DFT results

Task: estimate the DFT (PBE) result for Fe4O3S3 [#155] (at 5 GPa) (remark: not the ground state).
Answer: net moment 0.40 μB per atom

Q: What does PBE+U give for Cs2LaV2O7 [P-1]?
A: The volume is 16.0 Å³ per atom.

Q: What does rSCAN give for AuGeSc [#186] (remark: doubtful)?
A: The density of states within about 0.2 eV of the Fermi level is 0.138 states/eV per atom.

Task: estimate the r2SCAN+D3(BJ) result for C8Rb [#191] (+1.5% biaxial strain in the (0001) plane).
Answer: density of states within about 0.2 eV of the Fermi level 0.237 states/eV per atom

Q: What does DFT (PBE) give for ordered Hg0.5Cd0.5Se0.5Te0.5 [#25]?
A: The energy of formation is -0.35 eV per atom.

Q: What does SevenNet-l3i5 (machine-learned potential) give for F6IrTl3 [#225]?
A: The lowest optical phonon at the zone centre (negative if imaginary) is -83.05 cm⁻¹.

Q: What does SCAN give for GeSb2Te4 [#160] (+1.5% biaxial strain in the (0001) plane) (remark: doubtful: the gap is so narrow that the bands may be crossed or inverted)?
A: The computed smallest direct gap is 0.236 eV.

Task: estimate the GW (G0W0 from PBE) result for beta-Cl2Mg.
Answer: computed smallest direct gap 8.217 eV
In experiments on Cl2Mg (R-3m), the band gap is 9.2 eV.